HSE run on rhombohedral Mo3Co3Al2 in R32, no. 155, (10-10) slab, 4.0 Å film finished: computed VBM–CBM gap = 0.00 eV
r²SCAN run on In2Ga3P4As in Cm, (010) surface, 6.0 Å film finished: computed VBM–CBM gap = 0.71 eV